r²SCAN+U run on CdMnO3 (R-3) finished: conduction-band effective mass parallel to the ab plane = 2.4 m_0, m_e* along c = 1.6 m_0
r²SCAN run on Bi₂LaO₄At (#123) finished: conduction-band effective mass parallel to the ab plane = 0.14 m_0, m_e* along c = 0.62 m_0
r²SCAN run on CrTlKO₄ (#63) finished: m_e* along a = 0.61 m_0, effective electron mass in the b direction = 1.7 m_0, m_e* along c = 1.8 m_0
r²SCAN+rVV10 run on PuCdBa₂S₅ (#36) finished: m_e* along a = 4.8 m_0, m_e* along c = 44 m_0
r²SCAN+rVV10 run on PdHg₂F₄ (#71) finished: effective electron mass in the b direction = 1.7 m_0, m_e* along a = 3.1 m_0, m_e* along c = 3.8 m_0
r²SCAN+U+rVV10 run on Ga₂MnI₂Br₆ (#12) finished: m_e* along a = 0.50 m_0, effective electron mass in the b direction = 0.71 m_0, m_e* along c = 0.97 m_0
r²SCAN run on Rb2IrBr2F4 (I4/mmm) finished: conduction-band effective mass parallel to the ab plane = 33 m_0
r²SCAN run on inverse spinel nickel indium sulfide (#74) finished: m_e* along a = 0.31 m_0, m_e* along c = 0.37 m_0, effective electron mass in the b direction = 0.38 m_0
r²SCAN run on Na₂In₂B₂P₄O₁₈H₂ (#14) finished: electron m* at 12° relative to [101̄] = 0.56 m_0, effective electron mass in the b direction = 0.61 m_0, electron m* at 23° relative to [101] = 0.63 m_0
r²SCAN+rVV10 run on Sn₃Ca₅S₁₁ (#2) finished: electron m* at 5° relative to [11̄1̄] = 0.46 m_0, electron m* at 26° relative to [101] = 1.1 m_0, conduction-band effective mass at 23° to the b direction = 1.4 m_0
r²SCAN+rVV10 run on O₂Bi₂F₆ (#64) finished: m_e* along a = 3.2 m_0, m_e* along c = 22 m_0, effective electron mass in the b direction = 36 m_0
r²SCAN run on Zr₃Cd₃AgF₂₀ (#176) finished: m_e* along c = 0.37 m_0
r²SCAN run on V₂TlSbO₈ (#62) finished: effective electron mass in the b direction = 1.4 m_0, m_e* along a = 10 m_0, m_e* along c = 15 m_0
r²SCAN run on Pr2PuN4 (Pbam) finished: m_e* along c = 0.90 m_0, effective electron mass in the b direction = 7.5 m_0
r²SCAN+rVV10 run on U₂PaRb₂Se₆ (#12) finished: effective electron mass in the b direction = 0.67 m_0, conduction-band effective mass at 7° from the a axis = 0.75 m_0, electron effective mass at 7° from c* = 1.4 m_0
r²SCAN+U run on CoP₄O₁₂ (#4) finished: effective electron mass in the b direction = 9.5 m_0
r²SCAN+rVV10 run on CuClF₄ (#13) finished: electron effective mass at 14° from the c axis = 21 m_0, effective electron mass in the b direction = 33 m_0
r²SCAN+rVV10 run on PrCeNa₂Se₄ (#10) finished: effective electron mass in the b direction = 0.64 m_0, CB effective mass m_e* at 15° from the a* direction = 0.72 m_0, electron effective mass at 15° from the c axis = 0.76 m_0
r²SCAN run on zircon-type thorium silicate finished: conduction-band effective mass parallel to the ab plane = 4.4 m_0, m_e* along c = 2.4 m_0
r²SCAN run on V₂YbRb₃O₈ (#164) finished: conduction-band effective mass parallel to the ab plane = 32 m_0
r²SCAN+U run on CaLaMnFeO6 (Pc) finished: effective electron mass in the b direction = 1.4 m_0, electron effective mass at 3° from c* = 1.4 m_0, conduction-band effective mass at 3° from the a axis = 1.6 m_0
r²SCAN+rVV10 run on Ga₂InTlCl₈ (#147) finished: conduction-band effective mass parallel to the ab plane = 1.7 m_0, m_e* along c = 0.97 m_0
r²SCAN+rVV10 run on CuBiSe₂ (#62) finished: m_e* along a = 0.29 m_0, m_e* along c = 0.67 m_0, effective electron mass in the b direction = 0.68 m_0
r²SCAN+U+rVV10 run on NpCoKCl₆ (#149) finished: m_e* along c = 26 m_0